Calculated properties

1. isolated Co adatom on Rh(111) covered with 0.25 ML of C: r²SCAN+rVV10 (remark: this method missed its lab check on metal adatoms; the slab's magnetism may be an artefact; the added element's arrangement is assumed) adatom binding energy relative to the free atom (negative = bound) -5.826 eV
2. bare NiAl(110), ordered monolayer of the amine C18H39N (R-NH2 → RNH2*, R = octadecyl), 4.33 molecules per nm², 1 per cell: rev-vdW-DF2 (remark: this kind of calculation missed its lab check; such tilts were far too large) tail tilt angle θ from the surface normal 40 °
3. Ir(111), with a quarter layer of O in fcc hollows (2×2), surface O atom (bonded to Ir, and to Nb of the adsorbate; 0.7 Å above the adsorbate-free surface's top heavy atom) beside intact adsorbed NbCl5, coverage 0.98 per nm²: r²SCAN ΔSCF on r²SCAN+rVV10 geometries (remark: its lab check passed, but had no case like this; partly dissociated, with a bond stretched by over 18%; at best metastable, as a reacted form is lower; a bond of the surface opens) O 1s binding energy (referenced to the Fermi level, calibrated to one measured line) 529.88 eV
4. amorphous In-Ga-Zn oxide (In:Ga:Zn = 1:1:4), In atom (with a share of the trapped electrons; neighbours O at 2.08 and 2.13 Å; nearest metal Zn at 2.86 Å; 3.28 Å from the defect) at interstitial H (charge -1; as a hydroxyl; nearest metals Ga at 2.5 Å, Zn at 2.6 Å, Zn at 2.6 Å, Zn at 2.9 Å and Ga at 2.9 Å): LAK on r²SCAN geometries (remark: such values missed their lab check, which had only other elements; a learned potential made the glass; it may ionize in a larger cell; metals trap two of the electrons, and in HSE06 such forms are almost never as stable as charge +1) nuclear quadrupole interaction constant C_Q(¹¹⁵In) 498 MHz, asymmetry η_Q of the quadrupole coupling tensor 0.55
5. vapor-phase conversion of WHF5 and BH3 into WH2F4 and BH2F by exchange of ligands: ωB97X-D3(BJ) (ωB97X-V for some structures) entropy change at 298 K and 1 bar from the separated reactants to the singlet activated complex of step 2 of 2 -156.3 J/(mol K), zero-point part of the activation enthalpy with respect to the separated reactants in step 2 of the 2-step singlet mechanism 13.5 kJ mol⁻¹
6. interstitial H near the Si(001)/SiO2 interface, interface 1, 0.5 Å deep in Si, 1 bonded O neighbours when charged +1, 1 bonded Si when charged -1: DFT-HSE06 (remark: one site in one model; its depth differs with its charge; this method missed its lab check) defect effective U parameter centered on charge state 0 0.18 eV
7. borophosphosilicate glass with a 3:2:14 molar ratio of boron to phosphorus to silicon (model composition Si28B6P4O75), reaction Si-O + HCl → Si-Cl + H-O of one molecule with one Si-O bond, for one representative 1.6 Å Si–O bond, attacked Si coordinated by 4 O, leaving O by 2 Si, Si–O–Si angle 138°: PBE0-D3(BJ) on r²SCAN+rVV10 geometries (remark: not checked against measurements; the glass is a bond-switching model) E(pre-reaction complex) − E(empty glass) − E(free molecule) -0.39 eV
8. atomic F on the Ni-terminated δ-Ni2Si(100) surface, axes b < a < c, 1.9 F atoms/nm², most stable site: rev-vdW-DF2 frequency ν of the softest of the three localized F modes with the host held fixed 39 cm-1, frequency ν of the second stiffest of the three localized F modes with the host held fixed 102 cm-1, highest of three vibrational eigenfrequencies with only the F atom free to move 555 cm-1